DFT results

Formula & Symmetry & Theory & Result \\
\hline
AuLaO3 & #11 & SevenNet-l3i5 (machine-learned potential) & polycrystalline shear modulus in the Voigt-Reuss-Hill approximation 29.16 GPa; polycrystalline Young's modulus (Hill) 79.11 GPa; Poisson's ratio (Voigt–Reuss–Hill average) 0.356; speed of sound (longitudinal, polycrystalline) 4.082 km s⁻¹; aggregate shear-wave velocity VS 1.929 km s⁻¹; ΘD (elastic) 255.0 K \\
Ga2AsBi & #122 & PBEsol+D3(BJ) & polycrystalline shear modulus in the Voigt-Reuss-Hill approximation 30.64 GPa; polycrystalline Young's modulus (Hill) 78.52 GPa; C11 88.43 GPa; C12 45.06 GPa; C13 46.35 GPa \\
Pt2Rh5CoV4 & #12 & MACE-MPA-0 (machine-learned potential) & polycrystalline shear modulus in the Voigt-Reuss-Hill approximation 110.5 GPa; polycrystalline Young's modulus (Hill) 287.1 GPa; frequency of the highest optical mode at Γ in the computed cell 238.0 cm⁻¹; excess enthalpy over a mechanical mixture of Cmmm V2Rh3Pt and Cmmm V2Co3Pt -4.044 meV/atom; Poisson's ratio (Voigt–Reuss–Hill average) 0.299; speed of sound (longitudinal, polycrystalline) 5.751 km s⁻¹ \\
SrCa3Ge2 & Pmc21 & PET-OMat-S+D3(BJ) (machine-learned potential) & polycrystalline shear modulus in the Voigt-Reuss-Hill approximation 22.59 GPa; polycrystalline Young's modulus (Hill) 56.17 GPa; Poisson's ratio (Voigt–Reuss–Hill average) 0.243; speed of sound (longitudinal, polycrystalline) 4.390 km s⁻¹; aggregate shear-wave velocity VS 2.557 km s⁻¹; ΘD (elastic) 277.2 K \\
Sc3Pt2Al & Immm & PET-OMat-S (machine-learned potential) & polycrystalline shear modulus in the Voigt-Reuss-Hill approximation 42.20 GPa; polycrystalline Young's modulus (Hill) 111.8 GPa; Poisson's ratio (Voigt–Reuss–Hill average) 0.325; speed of sound (longitudinal, polycrystalline) 4.520 km s⁻¹; aggregate shear-wave velocity VS 2.303 km s⁻¹; ΘD (elastic) 286.9 K \\
Ni2Y7Se2 & #44 & PET-OMat-S (machine-learned potential) & polycrystalline shear modulus in the Voigt-Reuss-Hill approximation 31.44 GPa; polycrystalline Young's modulus (Hill) 80.53 GPa; frequency of the highest optical mode at Γ in the computed cell 172.7 cm⁻¹; Poisson's ratio (Voigt–Reuss–Hill average) 0.281; speed of sound (longitudinal, polycrystalline) 4.324 km s⁻¹; aggregate shear-wave velocity VS 2.387 km s⁻¹ \\
In6TeSe3S4 & P1 & PET-OMat-S (machine-learned potential) & polycrystalline shear modulus in the Voigt-Reuss-Hill approximation 22.42 GPa; polycrystalline Young's modulus (Hill) 56.06 GPa; frequency of the highest optical mode at Γ in the computed cell 219.8 cm⁻¹; excess enthalpy over a mechanical mixture of C2/m In3Se2S2 and C2/m In3Te2S2 2.982 meV/atom; Poisson's ratio (Voigt–Reuss–Hill average) 0.250; speed of sound (longitudinal, polycrystalline) 3.502 km s⁻¹ \\
Zn3Ni12W & #123 & PET-OMat-S (machine-learned potential) & polycrystalline shear modulus in the Voigt-Reuss-Hill approximation 79.62 GPa; polycrystalline Young's modulus (Hill) 208.9 GPa; C11 251.8 GPa; C12 154.2 GPa; C13 153.9 GPa; C33 240.0 GPa \\